Computed values

## ordered Hf₀.₈Ti₀.₂Zn (101) surface (space group P4/mmm, tetragonal), t_film = 12.6 Å
DFT (LDA) results
remark: doubtful: it includes the strain energy of another functional's geometry
surface energy: 2.64 J/m2

## Zr2Ir2NiCuAl2 (space group P-4m2), neutral Ir-on-Al antisite, 32-atom cell
DFT (r2SCAN) results
density of states within about 0.4 eV of the Fermi level: 0.549 states/eV per atom

## Pd₂Ni₃ (space group R-3m, rhombohedral)
DFT (r2SCAN) results
volume: 12.5 Å³/atom

## MgZrPd₂ (110) surface (space group P4/mmm, tetragonal), t_film = 6.8 Å
hybrid DFT (HSE06) results
theoretical band gap: 0.00 eV

## HfZr4Ti2N7 (space group R3m)
hybrid DFT (HSE06) results
density of states within about 0.4 eV of the Fermi level: 0.299 states/eV per atom

## TaSn2 (space group P6222), (11-20) surface, 11.6 Å film
DFT (r2SCAN) results
surface energy: 1.19 J/m2

## D0c Pt₃Al
DFT (r2SCAN) results
density of states within about 0.4 eV of the Fermi level: 0.479 states/eV per atom

## ordered Si₀.₅Ge₀.₅ (space group P1, triclinic), point defect V_Ge (q = 0) (site 3 of 7), Si-rich case, periodic cell with 28 atoms
MACE-MPA-0 (machine-learned potential) results
defect formation energy: 2.60 eV

## ilmenite-type SnTiO₃, nanosheet, 2 layers thick
HISS results
ionization energy: 5.38 eV

## Hf4ZrC5 (space group I4/m), (001) surface, 9.2 Å film
HISS results
remark: doubtful: it includes the strain energy of another functional's geometry
surface energy: 1.92 J/m2

## Nb2V3Mo2 (space group R-3m), (0001) surface, 6.2 Å film
DFT-PBEsol results
surface energy: 3.15 J/m2

## ScGe (space group P2₁/m, monoclinic)
DFT-PBEsol results
volume: 18.6 Å³/atom

## ZnV₂O₄ (space group I4₁/amd, tetragonal), point defect Mg_V, 1/8 substitution
DFT-PBEsol results
substitution energy: -1.30 eV

## CsAgSe4 (space group P212121), neutral Se vacancy (next to 1 Ag and 1 Se), 24-atom cell, from the pure elements
SCAN results
remark: doubtful: it includes the strain energy of another functional's geometry
defect formation energy: 0.62 eV

## Ti2Co3Sn2 (space group R3m), Cu substituting for Co (site 3 of 3), 1 in 12
DFT (r2SCAN) results
remark: doubtful: the cells may be in different spin or electronic states, so their differences needn't come from the stated change
substitution energy: 0.52 eV

## MoSi2-type Ti₂Pd, point defect Au_Pd, 1/9 substitution
DFT (r2SCAN) results
lattice constant a: 3.108 Å
lattice constant c: 9.963 Å
mean distance from the doped site to its 8 nearest neighbours: 2.759 Å
change in volume per atom: 0.697 %

## Hf₂TiSiC₄ (11-20) surface (space group P3m1, trigonal), t_film = 5.1 Å
DFT (r2SCAN) results
surface energy: 1.90 J/m2

## CoNiCu₃Al₅ (space group P4mm, tetragonal), point defect V_Cu (q = 0) (site 1 of 3), 40-atom supercell, referenced to the pure elements
r2SCAN+rVV10 results
defect formation energy: 0.45 eV

## TaNb4CN4 (space group I4mm), (110) surface, 4.4 Å film
HSEsol results
remark: doubtful: the k-mesh, or the interpolation on it, may be too coarse
work function: 2.91 eV

## Li₁₂Ta₃BiO₁₆ (space group R3m, rhombohedral)
PBEsol0 results
remark: doubtful: it includes the strain energy of another functional's geometry
energy of mixing from Li3BiO4 and Li3TaO4 in the I-43m structure: 0.814 meV/atom

## SrPtZn (100) surface (space group P4/nmm, tetragonal), t_film = 10.8 Å
hybrid DFT (HSE06) results
work function: 2.94 eV

## Ba₈Sb₅Te (space group I-4, tetragonal), point defect V_Ba (q = 0) (site 1 of 2), 28-atom supercell, referenced to the pure elements
DFT-PBEsol results
defect formation energy: 3.63 eV

## Cr₂Se₂ClI (space group Pmm2, orthorhombic)
rVV10 results
remark: doubtful: the gap is so narrow that the bands may be crossed or inverted
theoretical band gap: 0.12 eV

## Sr5O4 (space group I4/m)
r2SCAN-L results
theoretical widest gap near the Fermi level: 1.853 eV
theoretical gap between filled and empty levels: 0.098 eV

## KPdH (100) surface (space group Cmcm, orthorhombic), t_film = 10.9 Å
hybrid DFT (HSE06) results
theoretical band gap: 1.65 eV

## ordered Sn₀.₆Si₀.₄ (space group Imma, orthorhombic)
GFN1-xTB (tight binding) results
volume: 28.3 Å³/atom

## CsHSe (11-20) surface (space group R3m, rhombohedral), t_film = 16.8 Å
hybrid DFT (HSE06) results
electron affinity: 1.30 eV

## Ti₂CoCu₃Al₂ (space group Pm, monoclinic), point defect Hg_Al (5-fold site), 1/8 substitution
DFT-PBEsol results
density of states within about 0.4 eV of the Fermi level: 0.700 states/eV per atom

## Ra₂Sn (110) surface (space group Fm-3m, cubic), t_film = 9.0 Å
DFT-PBEsol results
work function: 2.71 eV

## Ca₃Ni₇B₂ (space group C2/m, monoclinic), point defect Co_Ni (12-fold site), 1/21 substitution
DFT-PBEsol results
density of states within about 0.4 eV of the Fermi level: 0.500 states/eV per atom

## Al2BAs3 (space group Imm2), (100) surface, 11.2 Å film
HISS+SOC results
theoretical band gap: 1.75 eV

## SrAgAl₂Si (010) surface (space group Imm2, orthorhombic), t_film = 8.8 Å
DFT (r2SCAN) results
work function: 3.67 eV